At the r²SCAN+U with independent particles and HSE06's gap level, Cs2NiO2 [I4/mmm] (gap: HSE06, wavelength: 589, thickness: 500) shows an absorption coefficient at 589 nm of 0.00 per μm, a maximum theoretical power conversion efficiency (PCE) of a solar absorber layer 500 nm thick of 0.0 %, an independent-particle electronic dielectric constant of 3.10 and a Vd of 23.1.